At the r²SCAN level, YNiSn3 (#57) shows an intraband plasma frequency of 3.39 eV, a √⟨v_F²⟩ of 4.56 ×10⁵ m/s, a figure of merit ρ0λ of 21.5 ×10⁻¹⁶ Ω m², a lowest plasma frequency ωp of 2.39 eV, a largest principal plasma frequency of 3.82 eV and a ρλ along the most favorable axis of 16.7 ×10⁻¹⁶ Ω m².
At the r²SCAN level, ScCo6Ga5 (#65) shows an intraband plasma frequency of 3.52 eV, a √⟨v_F²⟩ of 4.37 ×10⁵ m/s, a figure of merit ρ0λ of 18.3 ×10⁻¹⁶ Ω m², a lowest plasma frequency ωp of 2.36 eV, a largest principal plasma frequency of 4.24 eV and a ρλ along the most favorable axis of 12.8 ×10⁻¹⁶ Ω m².
At the r²SCAN level, Sc2Ir3Al (#194) shows an intraband plasma frequency of 2.70 eV, a √⟨v_F²⟩ of 3.43 ×10⁵ m/s, a figure of merit ρ0λ of 24.7 ×10⁻¹⁶ Ω m², a lowest plasma frequency ωp of 2.61 eV, a largest principal plasma frequency of 2.87 eV and a ρλ along the most favorable axis of 23.1 ×10⁻¹⁶ Ω m².
At the r²SCAN level, La3SnC (#2) shows an intraband plasma frequency of 2.07 eV, a √⟨v_F²⟩ of 2.72 ×10⁵ m/s, a figure of merit ρ0λ of 33.6 ×10⁻¹⁶ Ω m², a lowest plasma frequency ωp of 1.60 eV, a largest principal plasma frequency of 2.54 eV and a ρλ along the most favorable axis of 24.1 ×10⁻¹⁶ Ω m².